DFT results

According to DFT-r2SCAN, In₃P₂As (#164) (+1% uniaxial deformation along [0001], cell otherwise fixed) has a resistivity times mean free path, ρλ (along c) of 12.81 10⁻¹⁶ Ω m², an energy relative to the unstrained cell of 0.906 meV/atom and a uniaxial stress, positive in tension of 1.212 GPa. At the DFT-r2SCAN level, the Ta-W-Al compound Ta₂WAl₃ (#166) shows a resistivity times mean free path, ρλ (along c) of 13.40 10⁻¹⁶ Ω m².